Simulation summary

We ran rev-vdW-DF2//r2SCAN+rVV10 on the reaction Ru(dmbd)(CO)3 → Ru(dmbd)(CO)2* + CO* (Ru(dmbd)(CO)3 = tricarbonyl(2,3-dimethylbutadiene)ruthenium) at a full inhibitor layer of butanal (bound by butanal → C4H7O* + ½ H2; 3.8 per nm²) on clean Ru(0001) surface (1.57 nm² supercell) (remark: not checked against measurements; the inhibitors move aside, over an unknown barrier) and found that its reaction energy to the adsorbed products, relative to the separated reactants is -0.61 eV.
We ran rev-vdW-DF2 on the H-transfer step from adsorbed SiHOH to the Mo(111) surface, SiHOH* → SiOH* + H* (remark: not checked against measurements) and found that its reaction energy with each species adsorbed separately is -0.24 eV.
We ran r2SCAN+rVV10 on the reaction Si-O + H2O → Si-OH + H-O of one molecule with one Si-O bond in SiO₂ glass with six Si atoms per OH group (represented by Si₃₆O₇₅H₆) (scission of a representative 1.61 Å bond, with 4 O around the attacked silicon and 2 Si subtending 171° at the leaving oxygen) (remark: this method missed its lab check on reaction energies; the glass is a bond-switching model) and found that its ΔrE relative to the infinitely separated molecule and glass, negative if exoergic is -0.13 eV.
When the reaction [C2H5O]* + HfCl4 → Cl* + [C2H5O]HfCl3 at a full inhibitor layer of ethanol (bound by EtOH + OH* → C2H5O* + H2O; 4.1 per nm²), less one molecule per cell, on amorphous TiO2 with 4.1 OH per nm² (1.46 nm² cell) is calculated with r2SCAN+rVV10 (remark: not checked against measurements; in the adsorbed product the ligand only bridges to the surface; one patch of a glass that a learned potential made), the reaction energy to the adsorbed products, relative to the separated reactants is -1.89 eV.
We ran r2SCAN+rVV10 on the reaction [S]* + AlMe2(OiPr) → Me* + [S]AlMe(OiPr)* (AlMe2(OiPr) = isopropoxodimethylaluminium) at a full inhibitor layer of butanethiol (bound by BuSH → C4H9* + S* + ½ H2; 2.7 per nm²) on clean W(110) surface (1.48 nm² supercell) (remark: not checked against measurements; the separated products may be too high) and found that its overall energy change of reaction from isolated reactants to isolated products is 4.19 eV.
We ran HSE06-D3(BJ)//r2SCAN+rVV10 on the reaction Si-H* + Ru(chd)(CO)3 → Si-Ru(CO)3(chd·H)* (Ru(chd)(CO)3 = tricarbonyl(1,3-cyclohexadiene)ruthenium) on Si(100)-(2×1), with one H on each dimer atom (1.18 nm² cell) (remark: not checked against measurements) and found that its reaction energy to the adsorbed products, relative to the separated reactants is -0.40 eV.
When the reaction CN* → C* + N* on Ir(111) precovered with 3.9 C per nm² (1.03 nm² cell) is calculated with rev-vdW-DF2 (remark: not checked against measurements; the search may have missed a lower arrangement of the layer), the reaction energy with each species adsorbed separately is 0.53 eV.
When the CH₃C(O)O + O → CH₂C(O)O + OH reaction with all species adsorbed on Rh(211) is calculated with optB88-vdW//rev-vdW-DF2 (remark: not checked against measurements), the reaction energy with each species adsorbed separately is 0.21 eV.
We ran r2SCAN+rVV10//rev-vdW-DF2 on bond scission in Ta(NH₂)F₅* to give TaF₅* and NH₂* on the N-terminated ε-TaN(10-11) slab (remark: this method puts whole depositions too far uphill; a bond is so stretched that an adsorbate may be little more than its pieces) and found that its reaction energy with each species adsorbed separately is -1.16 eV.
We ran optB88-vdW//rev-vdW-DF2 on the splitting of branched (star) C4* into C* and CCC* on NbSi₂(10-12) terminated by Si atoms (star-C4: three bare carbon atoms around a fourth) (remark: not checked against measurements; the surface itself rearranges) and found that its reaction energy with each species adsorbed separately is -0.02 eV.
We ran HSE06-D3(BJ)//r2SCAN+rVV10 on the reaction N-H* + Mo(NtBu)2(NMe2)2 → N-Mo(NtBu)2(NMe2)* + HNMe2 (Mo(NtBu)2(NMe2)2 = bis(tert-butylimido)bis(dimethylamido)molybdenum) at a full inhibitor layer of acetic acid (bound by AcOH + NH2* → C2H3O2* + NH3; 4.3 per nm²), less one molecule per cell, on amorphous Si₃N₄ with surface densities of 4.3 NH₂ and 4.3 NH per nm² (1.16 nm² supercell) (remark: not checked against measurements; its edge-sharing tetrahedra may be unusually reactive; one patch of a glass that a learned potential made; the slab has a lower form) and found that its reaction energy to the adsorbed products, relative to the separated reactants is 0.44 eV.
When the etch step (*O)2(*S)SiF + CH3F(g) → (*O)(*S)SiF2 + *OCH3 (CH3F breaking the Si-O back bond; S in place of one of the site's O neighbours) on α-cristobalite SiO2(101) with 4.9 single silanols per nm² (1.63 nm² cell) is calculated with rev-vdW-DF2//r2SCAN+rVV10 (remark: not checked against measurements), the reaction energy from the separated reactants to the product is 0.46 eV.
When the reaction SiF3* → SiF2* + F* on Si-terminated PtSi(011) (axes b < a < c) is calculated with r2SCAN+rVV10//rev-vdW-DF2 (remark: not checked against measurements), the reaction energy with each species adsorbed separately is -0.11 eV.
We ran optB88-vdW//r2SCAN+rVV10 on the reaction SiMe2(nBu)(NMe2) → SiMe2(nBu)* + NMe2* (SiMe2(nBu)(NMe2) = butyl(dimethylamino)dimethylsilane) on amorphous HfO₂ with 6.7 OH/nm² (1.19 nm² supercell) (remark: not checked against measurements; one patch of a glass that a learned potential made) and found that its reaction energy to the adsorbed products, relative to the separated reactants is 0.12 eV.
When SiI₂N(C(CH₃)(NCH₃))(CH₃)* → Me-amd* + SiI₂* on the Ni/Si-terminated NiSi(111) surface (Me-amd: N,N'-dimethylacetamidinate) is calculated with r2SCAN+rVV10//rev-vdW-DF2 (remark: not checked against measurements; the surface itself rearranges; a bond is so stretched that an adsorbate may be little more than its pieces), the reaction energy with each species adsorbed separately is -0.67 eV.
We ran r2SCAN+rVV10//rev-vdW-DF2 on the reaction of adsorbed SiI with adsorbed H to give adsorbed HI and adsorbed Si on the Si-terminated (110) surface of Mo₃Si (remark: not checked against measurements) and found that its reaction energy with each species adsorbed separately is 0.69 eV.